DFT results

According to r²SCAN molecular dynamics, one impact of a neutral 5 eV Cl atom on (100)-oriented Si slab with a 2×1 reconstruction and every dimer atom singly terminated by Br (incident at 0° to the surface normal, trajectory 0.93 Å from Br (height 2.1 Å above the top) and 0.70 Å from a top-level Si, 0 K slab, depth zero at the host's highest atom and increasing inward) (remark: one trajectory, not a mean) has a projectile's kinetic energy 1.3 fs into the simulation of 5.29 eV, a projectile's kinetic energy 13 fs into the simulation of 5.36 eV, a projectile's kinetic energy 24.7 fs into the simulation of 5.38 eV, a projectile's kinetic energy 36.6 fs into the simulation of 4.38 eV, a projectile's kinetic energy 47.3 fs into the simulation of 1.66 eV and a projectile's kinetic energy 56.3 fs into the simulation of 1.62 eV.
According to r²SCAN molecular dynamics, one impact of a neutral 35 eV Ar atom on a-SiO2 surface at a free OH coverage of 1.4 per nm² (normal incidence, impact line 0.34 Å from an O atom 0.6 Å below the top and 1.46 Å from a Si atom 1.2 Å below the top, slab at 0 K, at peak force on the projectile) (remark: the total energy wasn't well conserved; one trajectory, not a mean; a learned potential made the glass) has a projectile's kinetic energy of 18.45 eV.
At the r²SCAN molecular dynamics level, one impact of a neutral 25 eV H atom on bare TiN(100) (incident along the normal, on a line that passes 1.08 Å from N at the top and 1.12 Å from Ti 0.2 Å below the top, slab at 0 K, depths below the host's highest atom, negative above it) (remark: the total energy wasn't well conserved; one trajectory, not a mean; leaves out the loss to the electrons, which may be larger) shows a projectile's kinetic energy 5.7 fs into the simulation of 23.33 eV, a projectile's kinetic energy 6.8 fs into the simulation of 15.30 eV, a projectile's kinetic energy 19.5 fs into the simulation of 16.00 eV, a projectile's kinetic energy 25.6 fs into the simulation of 2.13 eV, a projectile's kinetic energy 33.3 fs into the simulation of 14.02 eV and a projectile's kinetic energy 49.1 fs into the simulation of 8.43 eV.
At the r²SCAN molecular dynamics level, one impact of a neutral 50 eV Ar atom on clean Mo(110) (normally incident, aimed 1.56 Å from one top-layer Mo atom and 1.68 Å from another, substrate temperature 0 K, depths relative to the highest substrate atom, negative above it) (remark: one trajectory, not a mean) shows a projectile's kinetic energy 134 fs into the simulation of 6.62 eV.
According to r²SCAN molecular dynamics, one impact of a neutral 35 eV Ar atom on rearranged form of amorphous Si3N4 with NH2 and NH (incident along the normal, on a line that passes 1.12 Å from N 4.2 Å below the top and 0.41 Å from Si 5.2 Å below the top, slab at 0 K, depths below the host's highest atom, negative above it) (remark: one trajectory, not a mean; a learned potential made the glass) has a projectile's kinetic energy 31.5 fs into the simulation of 27.41 eV, a projectile's kinetic energy 37.6 fs into the simulation of 18.22 eV, a projectile's kinetic energy 43.1 fs into the simulation of 11.37 eV, a projectile's kinetic energy 71.3 fs into the simulation of 4.12 eV, a projectile's kinetic energy 126.8 fs into the simulation of 1.67 eV and a projectile's kinetic energy 190.9 fs into the simulation of 2.76 eV.
At the r²SCAN molecular dynamics level, one impact of a neutral 25 eV Ar atom on fluorinated monoclinic HfO2(-111), with 18.3 F per nm² (incident along the normal, on a line that passes 1.88 Å from F 1.8 Å above the top and 1.18 Å from F 1.2 Å above the top, slab at 0 K, depths below the host's highest atom, negative above it) (remark: the total energy wasn't well conserved; one trajectory, not a mean) shows a projectile's kinetic energy 37.9 fs into the simulation of 5.40 eV, a projectile's kinetic energy 71.5 fs into the simulation of 0.23 eV, a projectile's kinetic energy 130.7 fs into the simulation of 1.15 eV, a projectile's kinetic energy 157.1 fs into the simulation of 1.11 eV, a projectile's kinetic energy 184.1 fs into the simulation of 1.06 eV and a projectile's kinetic energy 237.9 fs into the simulation of 1.09 eV.